| formula | space group | system | functional | remark | result |
|---|---|---|---|---|---|
| V₂O₃(SeO₃)₂ | P2₁/c | Mo-for-vanadium substitution (Mo_V), Wyckoff position 4e at (0.04, 0.17, 0.43) | r2SCAN+rVV10 with HSE06 band edges | - | (0/+) thermodynamic transition level above the valence band edge 2.44 eV; (0/+) thermodynamic transition level below the conduction band edge 0.87 eV |
| Ca₅Ga₆O₁₄ (calcium gallium oxide) | Cmc2₁ | Ga antisite on the Ca site (Ga_Ca), Wyckoff site 8b, x = 0.16, y = 0.4, z = 0.5 | r2SCAN with HSE06 band edges | - | number of unpaired electrons in the +1 charge state 0.00; number of unpaired electrons in the 0 charge state 1; number of unpaired electrons in the -1 charge state 0.00 |
| monoclinic HfO2 | P21/c | Lu on Hf's site next to Ti on Hf's site | DFT-r2SCAN | - | minimum computed energy of the pair at 4.54 Å relative to the pair at its shortest separation (total charge -1) 0.13 eV |
| Mg3TaRh4 | Pmmm | (011) surface, ending in half a plane of MgRh over MgRh and TaRh | DFT-r2SCAN | - | Δz of surface Mg (positive away from the slab center) -0.17 Å; Δz of surface Rh (positive away from the slab center) -0.23 Å |
| CaIn₂O₄ (calcium indium oxide) | Fd3̄m | (100) face, top layer a half layer of Ca, then 2 O | DFT-r2SCAN | - | surface formation energy 1.11 J/m^2 |
| AgCuCdSnSe₄ | I4̄ | Li-for-Cd substitution (Li_Cd), at the defect's most favorable μ limit | r2SCAN+rVV10 with HSE06 band edges | - | formation energy (charge 0, Fermi level at VBM) 0.59 eV; formation energy (charge -1, Fermi level at VBM) 0.62 eV |
| Ca-Ga compound Ca₅Ga₃ | I4/mcm | (101) face, top layer a half layer of Ca, then Ga, Ca, Ga, Ca and Ca | DFT-r2SCAN | - | work function 3.06 eV |
| Al0.938Ti0.062N | P63mc | random alloy | DFT-HSE06 | - | theoretical Eg 1.58 eV |
| molybdenite (MoS₂) | P6₃/mmc | H at an interstitial site (Hᵢ), at the defect's most favorable μ limit | r2SCAN+rVV10 with HSE06 band edges | - | formation energy (charge +1, Fermi level at VBM) 1.29 eV; formation energy (charge 0, Fermi level at VBM) 2.27 eV; formation energy (charge -1, Fermi level at VBM) 3.42 eV |
| AgGaSiS₄ | I4̄ | vacancy on the Ag sublattice (V_Ag), at the defect's most favorable μ limit | r2SCAN with HSE06 band edges | further charges may be stable | defect formation energy at mid-gap -0.24 eV |
| Sc-Ir-Cu compound Sc₄Ir₂Cu | R3̄m | (101̄1) face, top layer Sc, then Ir, Sc and Cu | DFT-r2SCAN | - | Δz of surface Sc (positive away from the slab center) -0.06 Å |
| Cs₂LiVO₄ (cesium lithium vanadium oxide) | Cmc2₁ | (041) face, top layer Cs, then O, CsLi, 2 O, Li and V, from the bulk band edges | DFT-r2SCAN | - | ionization potential (IP) 4.39 eV |